DFT results

| Crystal | Case | Theory | Remark | Result |
|---|---|---|---|---|
| α-cristobalite SiO2(101) with 4.9 single silanols per nm² | reaction O-SiHMe2* + O3 → O-SiMe2(OOOH)* (oxidant's insertion; following O-H* + SiH2Me2 → O-SiHMe2* + H2; the grafted Si is bonded to one O of the surface), 1.63 nm² cell | rev-vdW-DF2//r2SCAN+rVV10 | not checked against measurements | adsorption energy prior to reaction, negative for binding -0.30 eV; E(product) − E(separated reactants) -3.48 eV; product energy referenced to the separated reactants, at the energetically preferred site found -3.69 eV |
| Ge(100)-(2×1), with one Br on each dimer atom | etch step (*Ge)2(*GeBr)GeBr + Br(g) → Ge-Br-Ge, with the radical bridging the two atoms whose bond has parted (Br• breaking the Ge-Ge dimer bond), 1.28 nm² cell | rev-vdW-DF2//r2SCAN+rVV10 | not checked against measurements; its electronic state is in doubt; without the halogen atom's spin-orbit coupling | pre-reaction adsorption energy, negative for a bound state -0.49 eV |
| β-Si3N4 (0001) surface with NH2 and NH densities of 6.0 and 6.0 nm⁻², respectively | reaction N-H* + SiHCl3 → N-SiHCl2* + HCl (first ligand exchange), in-plane supercell area 1.50 nm² | ωB97M-V//r2SCAN+rVV10 | not checked against measurements | adsorption energy prior to reaction, negative for binding -0.72 eV |